Simulation summary

With HSE06, we obtain for Bi on Si's site next to a vacancy of Si in diamond cubic Si in Fd-3m (charge +1, spin 1, about Cs symmetry, nucleus: Si with 4 Si at 2.36 to 2.37 Å, 3.83 Å from the atom with the most spin, mean of 2 alike) (remark: the ground state is unsure; the isotropic part lacks core polarization) an A_iso(²⁹Si) of -11.2 MHz and an A_dip(²⁹Si) (A∥ = A_iso + 2A_dip) of -2.14 MHz. Calculations on the Mo_Si defect in 3C-SiC in F-43m (3C polytype, charge 0, spin 1, about Td symmetry, nucleus: Si with 4 C at 1.88 to 1.89 Å, 5.34 Å from the atom with the most spin, mean of 12 alike) with DD-PBE0 on HSE06 geometries (remark: the isotropic part lacks core polarization) yield an A_iso(²⁹Si) of -0.91 MHz and an A_dip(²⁹Si) (A∥ = A_iso + 2A_dip) of -0.09 MHz.